Task: estimate the HSE result for a sheet of ZrSnS2Se2 (Pm) (1 layer) (remark: doubtful).
Answer: VBM depth below vacuum 6.67 eV

Q: What does GGA-PBEsol give for an AgTlSe₂(11-20) slab (No. 160) (d_slab = 8.7 Å)?
A: The surface energy γ is 0.24 J/m^2.

Task: estimate the GGA-PBE result for the (11-20) surface of WMo3N4 (P-6m2) (5.7 Å film) (remark: doubtful: it includes the strain energy of another functional's geometry).
Answer: surface energy γ 2.32 J/m^2

Q: What does GGA-PBEsol give for a neutral V_Ti center (site 2 of 2) in ZrTi₃Si₈ (No. 38) (36-atom host supercell, chemical potentials taken from the elemental phases)?
A: The ΔE_f is 3.12 eV.